Simulation summary

[DFT-PBEsol] BaAu3Si [C2/m], neutral Au vacancy defect (Vac(Au)) (8-fold site), 30-atom simulation cell, with respect to the elemental phases: formation energy E_f = 0.60 eV
[DFT-PBEsol] Hf4SnC2As [P-6m2], neutral C vacancy defect (Vac(C)), 32-atom simulation cell, with respect to the elemental phases: formation energy E_f = 3.15 eV
[MACE-MPA-0 (machine-learned potential)] Ga4PAs2Sb [P-42m], neutral interstitial O atom (O(i)), 32-atom simulation cell, with respect to the elemental phases (remark: doubtful): formation energy E_f = -1.74 eV
[r²SCAN+D4] MgCdIn4O8 [R3m], neutral In vacancy defect (Vac(In)) (4-fold site), 28-atom simulation cell, with respect to the elemental phases: formation energy E_f = 8.70 eV